| Formula | System | Method | Remark | E − E(AbbA BccB) [meV per unit cell] |
|---|---|---|---|---|
| InSe/InSe bilayer at 0° twist with its top layer translated halfway from AbbA BccB to AbbA CaaC registry | at -1% biaxial strain, sites lettered from the bottom, anions in capitals | HSE06-D3(BJ) on r2SCAN+rVV10 geometries | not checked against measurements; sensitive to the layer spacing, which this method didn't relax | 27.87 |